Computed values

formula & symmetry & system & theory & remark & result \\
\hline
low-density a-InGaZnO4 model with ρ = 5.24 g·cm⁻³ & - & O atom (of a hydroxyl; neighbours In at 2.14 Å (which has 5 O), In at 2.16 Å (5 O), Zn at 2.26 Å (5 O); H at 0.984 Å; 0.98 Å from the defect) at interstitial H (charge +1; as a hydroxyl; nearest metals In at 2.6 Å, Zn at 2.6 Å, Ga at 2.7 Å, In at 2.8 Å and Zn at 2.8 Å), broadened by 1 eV, energy scale aligned to the experimental peak of ZnO & LAK with a full core hole on r2SCAN geometries & such values missed their lab check; a learned potential made the glass & O K-edge absorption onset at a cross section of 0.25 Mb 533.63 eV; O K-edge XAS centroid (528–548 eV) 539.26 eV; oxygen K-edge absorption peak energy (1st of 2 peaks) 535.4 eV; O K-edge XAS peak position (peak 2 of 2) 538.6 eV \\
an adlayer of PF3 on Ni-terminated δ-Ni2Si(100) (axes b < a < c) & - & 1.05 nm² cell & harmonic free energies on rev-vdW-DF2 & not checked against measurements; rough, and ignores reactions & θeq at 200 °C and 10 Pa PF3 3.8 per nm²; θeq at 300 °C and 10 Pa PF3 2.9 per nm²; θeq at 400 °C and 10 Pa PF3 0.0 per nm² \\
gaseous triaz & - & name: the neutral radical of the 1,3-diisopropyltriazenido ligand & PBE0-D3(BJ)//ωB97X-D3(BJ) & - & adiabatic ionization energy 6.50 eV \\
Sc-doped wurtzite AlN with Sc on 41.7% of cation sites & - & (0001) thin film under +2% biaxial strain, one quasirandom Al28Sc20N48 supercell, monodomain state & r2SCAN+rVV10 & functionals disagree widely & piezoelectric tensor component e33 at fixed internal coordinates -0.30 C m⁻²; internal-strain part of the piezoelectric stress constant e33 4.23 C m⁻² \\
low quartz (SiO2) & - & C replacing O neighboring C replacing Si, charge +1, C1 symmetry, atom: the defect's C with the shorter distance to its nearest O, with 2 O and 1 C as neighbours & DFT (r2SCAN) & - & highest local vibrational mode (LVM) frequency with only this atom allowed to move 1255 cm⁻¹; Einstein wavenumber along the intermediate principal axis (all other atoms fixed) 1199 cm⁻¹; lowest vibrational wavenumber from the single-atom partial Hessian (all other atoms frozen) 662 cm⁻¹ \\
reaction Co(CH3C(O)CHC(CH2)O)(acac)2* → Co(acac)2* + CH3C(O)CHC(CH2)O* on Al/Co-terminated CoAl(110) & - & acac: acetylacetonate & harmonic transition-state theory on r2SCAN+rVV10//rev-vdW-DF2 & the same calculation in rev-vdW-DF2 missed its lab check on barriers; close to its periodic image, so may depend on the cell's size; the energy of spin polarization is rev-vdW-DF2's; may be too high, as its change with spin is borrowed; no saddle was found on the path; the slab's lower magnetic state isn't used & log10 of the forward rate coefficient in s⁻¹ at 200 °C 10.7; log10 of the forward rate coefficient in s⁻¹ at 300 °C 11.3; log10 of the forward rate coefficient in s⁻¹ at 400 °C 11.8 \\
threefold-coordinated Ge atom with one dangling bond and three O neighbours, near the interface between GeO2 and Ge(001) & - & 3.7 Å into the amorphous GeO2 from interface 2, total charge 0, reaction: Ge• + H2 → Ge-H + H & LC-ωPBE & one path at one site in one model; not checked against measurements & barrier for the forward reaction 1.12 eV; Ea,rev 0.26 eV; energy of the final state relative to the initial state 0.86 eV \\
bare C54-TiSi2(001) & - & C atom (bonded to 3 H and Si; one of 4 alike) of intact adsorbed SiMe3(NHSiMe3), coverage 0.64 per nm² & r2SCAN ΔSCF on r2SCAN+rVV10 geometries & not checked against measurements; the thin slab distorts; the surface is metastable, as it has a lower form; a bond of the surface opens; the hole is probably overscreened in this small cell & core-level C 1s binding-energy shift (relative to C bonded to 3 H and Si in gaseous SiMe3(NHSiMe3), after adding the adsorbate-free surface's work function) -0.78 eV; final-state (screening) part of the C 1s shift (relative to C bonded to 3 H and Si in gaseous SiMe3(NHSiMe3), after adding the adsorbate-free surface's work function) -1.53 eV \\
HCl-adsorbed β-Si3N4(10-10) (3.0 molecules/nm², initially bare) & - & reaction HCl(g) → HCl(surface, split or whole), 1.32 nm² slab cell & RPA@PBEsol//r2SCAN+rVV10 & not checked against measurements; a rebuilt layer, which a real surface needn't reach & avg. reaction energy, zero to current coverage -4.10 eV \\
the reaction CH2N* → CH2* + N* on Al/Ni-terminated NiAl(110) & - & - & harmonic transition-state theory on RPBE//rev-vdW-DF2 & - & log10 of the forward rate coefficient in s⁻¹ at 200 °C -6.3; log10 of the forward rate coefficient in s⁻¹ at 300 °C -2.9; log10 of the forward rate coefficient in s⁻¹ at 400 °C -0.5; log10(k_rev/s⁻¹) at 300 °C, per site at unit coverages 3.3 \\
Ca/Ti co-substituted wurtzite AlN with cation-site fractions of 8.33% Ca and 8.33% Ti & - & stress-free, Al40Ca4Ti4N48 SQS supercell, one configuration, monodomain & DFT (LDA) & not checked against measurements & piezoelectric coefficient e33 1.86 C m⁻²; piezoelectric coefficient e31 -0.62 C m⁻²; piezoelectric coefficient e15 -0.36 C m⁻²; thin-film piezoelectric stress constant e31,f (clamped) -1.43 C m⁻² \\
TiF3(CO) + F channel of gas-phase TiF4(CO) dissociation & - & - & PBE0-D3(BJ)//ωB97X-D3(BJ) & not checked against measurements & BDE at 0 K 5.33 eV \\
amorphous In-Ga mixed oxide with a molar In-to-Ga ratio of 1:1 & - & O atom (bonded to 3 Ga; 3.23 Å from the defect) at an O vacancy holding one H (charge +1; as H on metal; the missing O was bonded to 2 In and 2 Ga; nearest metals In at 2.2 Å, Ga at 2.4 Å, Ga at 2.4 Å, In at 2.8 Å and Ga at 3.4 Å) & DFT (r2SCAN) & such values missed their lab check; a learned potential made the glass & ¹⁷O quadrupole coupling C_Q (eQV_zz/h) 5.16 MHz; EFG asymmetry parameter η 0.40 \\
cubic RuAl & Pm-3m & unsupported (111) film with a thickness of 1.12 nm, made, 13-atomic-layer slab, Al termination on both surfaces, 300 K, current ∥ [1-21] & PBEsol + non-self-consistent spin-orbit coupling on rescaled r2SCAN geometries & not checked against measurements & conductance per unit width in the ballistic limit 10.5 G₀/nm; G_ballistic/A 0.726 ×10¹⁵ S/m²; ratio of ballistic conductance per cross-sectional area to that of the bulk 0.542; σ/σ_bulk in the constant relaxation time approximation with τ = τ_bulk 0.220 \\
substitutional H on an O site in amorphous indium zinc oxide (In/Zn = 1/2) & - & average over sites & DFT (r2SCAN) & a learned potential made the glass; not checked against measurements; leaves out levels buried in the valence band, so may be too shallow; some of its traps are shallow in r2SCAN, and may ionise in a larger cell & position of the filled Kohn-Sham defect state relative to the CBM, q = -1 0.16 eV \\
4H-SiC & P63mc & C vacancy neighboring H in an interstitial position, 4H polytype, charge 0, spin 1/2, on the quasi-cubic site of C, about Cs symmetry, nucleus: Si with 4 C at 1.88 to 1.90 Å, 3.14 Å from the atom with the most spin & hybrid DFT (HSE06) & - & spin-up minus spin-down electron count in the atom's Voronoi cell 0.006 electrons; integrated s spin density inside the atomic PAW sphere 0.002 electrons; Np↑ − Np↓ in the atom's PAW sphere 0.003 electrons \\
gas-phase dissociative electron attachment e⁻ + GaMe2(hfac) → GaMe2 + hfac⁻ & - & hfac: hexafluoroacetylacetonato & B2GP-PLYP-D3(BJ)//ωB97X-D3(BJ) & not checked against measurements & thermochemical onset at 0 K 0.97 eV \\
bare monoclinic HfO2(-111) & - & gain peak (mostly the antisymmetric deformation of CH3 bonded to Si) in the infrared difference spectrum (after less before, reacting groups only, field normal to the surface, 20 cm-1 line width) of the step SiMe3(NMe2) → SiMe3* + NMe2*, 1.3 nm² cell & r2SCAN+rVV10 & not checked against measurements; the product may have lower forms & increase in IIR per cell, reported as one line of the same peak amplitude 5.3 km/mol \\
CH3C(CH2)CC(CH2)CH3 adsorbed on Ru(10-11) & - & - & rev-vdW-DF2 & - & q_Bader(ads) -0.69 e; work function change upon adsorption at one adsorbate per 0.93 nm² -1.18 eV; upper end of the adsorbate's harmonic vibrational spectrum 3024 cm⁻¹ \\
O interstitial near the amorphous HfO2/amorphous In3GaZn2O8 interface & - & 1.8 Å into the amorphous In3GaZn2O8 from interface 1, bonded to 1 Hf + 1 O at charge +2, bonded to 1 Hf + 2 Zn at charge -2, Fermi level at the VBM of amorphous In3GaZn2O8, against O2 molecules & DFT (r2SCAN) & one site in one model; its depth differs with its charge; not checked against measurements & E_f (q = +2) 1.21 eV; E_f (q = +1) 0.98 eV; E_f (q = -1) 1.49 eV; E_f (q = -2) 1.97 eV \\
Ruddlesden-Popper Sr4Ti3O10 with 4 Ca for Sr in 2 formula units & - & lowest arrangement found, stress-free, space group Aea2, the ideal Ruddlesden-Popper cell's axes a ≤ b, single domain at 0 K and fixed strain & DFT (LDA) & the same calculation in r2SCAN+rVV10 missed its lab check; the Ruddlesden-Popper cell can't hold tilts that may lower it; the cell is polar, so this may be a frozen ferroelectric's response & mean static dielectric constant ε0 71.9; static εr (E ∥ a) 90.5; static dielectric constant along b 90.5; c-axis static dielectric constant 34.6 \\
SOF2 + O channel of gas-phase SO2F2 dissociation & - & - & ωB97M-V//ωB97X-D3(BJ) & not checked against measurements & BDE at 0 K 4.09 eV \\
C6H10N3O2⁺ in aqueous solution & - & singlet, protonated at amine N and ring N ×2; ligand, in any protonation state: L-histidinate & ωB97M-V/SMD//B3LYP-D4 with no outer waters & - & IAO-derived charge q on the most negatively charged ligating atom -0.74 e; charge of the most positive hydrogen atom in the intrinsic atomic orbital basis 0.392 e \\
D022 TaGa3 & - & - & r2SCAN + Boltzmann transport with electron-phonon scattering & this method missed its lab check & ρa(295 K), phonon-limited 25.6 μΩ·cm; electrical resistivity due to phonon scattering at 295 K, current along c 30.3 μΩ·cm; electron-phonon resistivity ρe-ph at 295 K (inverse of the orientationally averaged conductivity) 27.0 μΩ·cm; electron mean free path λ at 295 K, from the ρλ product and the phonon-limited resistivity 16.4 nm \\
non-crystalline In–Ga–Zn oxide with [In]:[Ga]:[Zn] = 4:2:3 & - & O atom (bonded to 1 In, 1 Ga and 1 Zn at 1.79 to 2.05 Å), quenched structure 2, no defects & HSE06 on r2SCAN geometries & such values missed their lab check; a learned potential made the glass; the sign means little, as η is near 1 & ¹⁷O quadrupole coupling C_Q (eQV_zz/h) -3.71 MHz \\
non-crystalline In–Ga–Zn oxide with [In]:[Ga]:[Zn] = 1:1:4 & - & O atom (neighbours Zn at 1.94 Å (which has 4 O), Zn at 1.94 Å (4 O), Zn at 1.94 Å (4 O), Zn at 2.27 Å (5 O)), quenched sample no. 3, free of defects, convolved with a 1 eV broadening function, energies calibrated on the observed peak of ZnO & LAK with a full core hole on r2SCAN geometries & not checked against measurements; a learned potential made the glass & O K-edge XAS peak cross-section (1st of 2 peaks) 0.78 Mb; σ_peak (O K-edge, 2nd of 2 peaks) 0.87 Mb \\
Al-doped wurtzite Ga0.75Sc0.25N with Al on 25% of cation sites & - & 0 GPa, Ga24Sc12Al12N48 quasirandom supercell, single configuration & DFT (PBEsol) & not checked against measurements & static dielectric constant perpendicular to c at fixed strain 10.50; εzz (static, z ∥ c) at constant strain 13.11 \\
amorphous Ga-Zn mixed oxide with a molar Ga-to-Zn ratio of 2:1 & - & Ga atom (bonded to 5 O; to 4 O without the defect; 3.83 Å from the defect) at an O vacancy holding one H (charge +1; as H on metal; the missing O was bonded to 2 Ga and 1 Zn; nearest metals Ga at 1.8 Å, Zn at 2.0 Å, Ga at 2.5 Å, Zn at 3.1 Å and Ga at 3.3 Å) & HSE06 on r2SCAN geometries & such values missed their lab check; a learned potential made the glass & quadrupole interaction constant C_Q of the ⁷¹Ga nucleus -13.8 MHz \\
corundum (Al2O3) & - & Mg replacing Al neighboring H in an interstitial position, charge 0, C1 symmetry, local vibrational mode: the 2nd highest of 3, a bend or wag of H across its bond to O & PBEsol at r2SCAN's lattice & - & wave number within the harmonic approximation 1364 cm⁻¹ \\
electron-attachment-induced CO loss from gas-phase IrI(CO)3 giving IrI(CO)2⁻ & - & - & ωB97M-V//ωB97X-D3(BJ) & not checked against measurements & thermochemical onset at 0 K -0.63 eV \\
clean (110) facet of W & - & reaction Ru(EtCp)2 → C14H17Ru* + H* (by C-H scission; Ru(EtCp)2 = bis(ethylcyclopentadienyl)ruthenium) at a full inhibitor layer of aniline (bound by aniline → C6H6N* + ½ H2; 2.0 per nm²), less one molecule per cell,, in-plane cell area 1.48 nm² & r2SCAN+rVV10 & not checked against measurements & saddle-point energy relative to the isolated reactants -2.94 eV; activation barrier from the adsorbed state 0.41 eV; transition-state energy difference between the inhibited and uninhibited surfaces (inhibited − uninhibited, each at its best site) 1.08 eV; reaction energy to the adsorbed products, relative to the separated reactants -3.91 eV \\
short-circuited capacitor of tetragonal P4mm BaTiO3(001) with Ir-terminated IrAl(001) electrodes & - & 16 cation planes thick, ending in TiO2 below and BaO above, CsCl-type IrAl strained to fit the film, abrupt single-domain model, at the top electrode & RPBE on r2SCAN+rVV10 geometries & the same calculation in r2SCAN+rVV10 missed its lab check; the electrode is strained by up to 6.2%; a band edge may be pinned at the Fermi level; carriers spilled into the film in r2SCAN+rVV10, so barriers and fields reflect a pinned band edge, not the interface; includes any change in the interface's bonding & change in electron Schottky barrier height on polarization reversal (P away from minus toward the electrode) -0.88 eV \\